Calculated properties

[GGA-PBEsol] MnZn2 intermetallic in P4/mmm (remark: not the ground state): density ρ = 6.394 g cm⁻³, average nearest-neighbor distance = 2.509 Å, unit-cell parameter a = 4.242 Å, length of lattice vector c = 2.680 Å, mean Zn-site bond distance (CN = 10) = 2.739 Å
[LDA] lithium lutetium sulfide (LiLuS2) in R-3m, -1.5% biaxial strain in the (0001) plane: directionally averaged hole effective mass (harmonic mean) = 0.557 m_0, energy difference ΔE with respect to the unstrained lattice = 4.616 meV/atom, mean in-plane stress σ_∥ (positive = tensile) = -2.452 GPa
[DD-RSH-CAM] HfZr2SiC4 in P3m1, at 5 GPa: calculated bandgap = 1.25 eV
[HSE] CaF2 in P63/mmc, at 4 GPa: volumetric change = -6.142 %
[HSE] LiPtSn intermetallic in F-43m: formation energy = -0.61 eV per atom
[MACE-MPA-0 (machine-learned potential)] HfSiGe2O8 in C2/m (remark: without LO-TO splitting): highest Γ-point phonon frequency = 812 1/cm
[BEEF-vdW] zirconium nickel sulfide (Zr2NiS4) in Cm, -3% uniaxial strain along [010]: atomic volume = 19.4 Å³/atom
[GGA-PBEsol] brownmillerite-type Sr2In2O5, +0.8% biaxial strain in the (100) plane (remark: doubtful): directionally averaged hole effective mass (harmonic mean) = 0.765 m_0
[HSE] Ca4AsSe2Cl in I4/mmm: formation energy = -2.01 eV per atom
[r²SCAN+SOC] Lu3Pb7 intermetallic in Cmmm (remark: doubtful): density of states N(E) averaged over approximately E_F ± 0.2 eV = 0.437 states/eV per atom
[PET-OMat-S (machine-learned potential)] MnFeAu4Zn2 intermetallic in P4/mmm: formation energy = -0.09 eV per atom
[GGA-PBEsol] uranium borocarbide in Cmcm: atomic volume = 11.5 Å³/atom
[HSE] Ta2MoOs in Fm-3m: formation energy = -0.55 eV per atom
[BEEF-vdW] TiWNiAl5 intermetallic in P2, +1.5% uniaxial strain along [010]: atomic volume = 15.0 Å³/atom
[optB88-vdW] Sr2Ru2CP2 in C2/m (remark: doubtful: it includes the strain energy of another functional's geometry): formation energy = -0.76 eV per atom
[r²SCAN+SOC] Cs2TaCl4I2 in I4/mmm: density of states N(E) averaged over approximately E_F ± 0.2 eV = 0.864 states/eV per atom